Calculated properties

Within HSE06@PBE, a 2D sheet of Ga2SeS (remark: doubtful) is found to have an E_vac − E_CBM of 3.29 eV.

A 2D sheet of cupric chloride (uniaxial ΔL/L_0 = -2.4% along the in-plane direction orthogonal to a shortest lattice vector) was studied in r2SCAN+D4, where its E_vac − E_CBM equals 6.30 eV.

Within r2SCAN meta-GGA, a sheet of VOCl is found to have an E_vac − E_CBM of 5.55 eV.

A 2D sheet of GeBiSbTe4 was studied in sX-LDA (remark: doubtful), where its E_vac − E_CBM equals 5.23 eV.

Within r2SCAN meta-GGA, a 2D sheet of SnGeS3 is found to have an E_vac − E_CBM of 3.58 eV.

A 2D sheet of Sn3S4Se2 was studied in r2SCAN meta-GGA, where its E_vac − E_CBM equals 5.18 eV.

Within DFT (PBEsol), a 2D sheet of zinc diiodide is found to have an E_vac − E_CBM of 4.05 eV.

Within HSE06 hybrid DFT, a 2D sheet of Sn3TiSe8 (uniaxial ΔL/L_0 = -0.75% along the in-plane direction orthogonal to a shortest lattice vector) is found to have an E_vac − E_CBM of 5.66 eV.

Within DFT (PBEsol), a sheet of USbAsO6 (+1% biaxial strain in its plane) (remark: doubtful) is found to have an E_vac − E_CBM of 4.19 eV.

Within MS0, a 2D sheet of HfSn2S6 is found to have an E_vac − E_CBM of 5.48 eV.

A 2D sheet of tin(II) sulfide was studied in DFT (PBEsol), where its E_vac − E_CBM equals 3.21 eV.

Within r2SCAN meta-GGA, a 2D sheet of Mo2WS6 (biaxial in-plane strain ε = +3%) is found to have an E_vac − E_CBM of 4.89 eV.

A 2D sheet of zirconium diselenide (using the ZrS2 cell parameters) was studied in r2SCAN meta-GGA, where its E_vac − E_CBM equals 5.22 eV.

A 2D sheet of hafnium disulphide was studied in DFT (PBEsol), where its E_vac − E_CBM equals 5.21 eV.

A 2D sheet of tin(IV) sulfide (biaxial in-plane strain ε = -1.2%) was studied in HSE06@PBE, where its E_vac − E_CBM equals 4.86 eV.

Within LAK, a 2D sheet of chromium(III) oxychloride (uniaxial strain of +1% in the sheet plane, transverse to the shortest primitive vector, no Poisson relaxation) is found to have an E_vac − E_CBM of 4.93 eV.

A sheet of Mo2S2SeTe was studied in HSE06 hybrid DFT (remark: doubtful), where its E_vac − E_CBM equals 4.30 eV.

Within HSE06@PBE, a 2D sheet of antimony sulfide (uniaxial ε = -1.6% along the shortest lattice translation) is found to have an E_vac − E_CBM of 3.71 eV.

A 2D sheet of MoWS3Se was studied in WC (remark: doubtful), where its E_vac − E_CBM equals 4.24 eV.

A 2D sheet of ScSb3Se4Te2 (uniaxial ΔL/L_0 = +1% along the in-plane direction orthogonal to a shortest lattice vector) was studied in DFT (PBEsol) (remark: doubtful), where its E_vac − E_CBM equals 4.83 eV.

A 2D sheet of CdGe5O6 was studied in DFT (PBEsol) (remark: doubtful), where its E_vac − E_CBM equals 3.55 eV.

A sheet of Ge2Bi2Se5 (-0.5% biaxial strain in its plane) was studied in r2SCAN meta-GGA, where its E_vac − E_CBM equals 4.68 eV.

Within DFT-LDA, a 2D sheet of aluminum monoselenide is found to have an E_vac − E_CBM of 4.08 eV.

Within HSE06 hybrid DFT, a 2D sheet of NbSe2Cl2 (uniaxial ΔL/L_0 = -1% along the in-plane direction orthogonal to a shortest lattice vector) is found to have an E_vac − E_CBM of 3.74 eV.

A 2D sheet of Ge4Se3Te was studied in DFT-LDA, where its E_vac − E_CBM equals 3.61 eV.

A 2D sheet of lead(II) iodide (biaxial in-plane strain ε = -1%) was studied in WC, where its E_vac − E_CBM equals 3.79 eV.

A 2D sheet of MgSnSSe (biaxial in-plane strain ε = +1.5%) was studied in DFT (PBEsol) (remark: doubtful), where its E_vac − E_CBM equals 4.41 eV.

A 2D sheet of MoWS3Te (biaxial in-plane strain ε = +0.8%) was studied in r2SCAN meta-GGA (remark: doubtful), where its E_vac − E_CBM equals 4.70 eV.

Within r2SCAN meta-GGA, a sheet of Tl2O is found to have an E_vac − E_CBM of 3.75 eV.

A 2D sheet of cadmium(II) iodide was studied in DFT-LDA, where its E_vac − E_CBM equals 4.04 eV.

A sheet of InCl3 (on the lattice of InBr3) was studied in DFT (PBEsol), where its E_vac − E_CBM equals 4.68 eV.

Within rev-vdW-DF2, a 2D sheet of arsenic selenide is found to have an E_vac − E_CBM of 4.62 eV.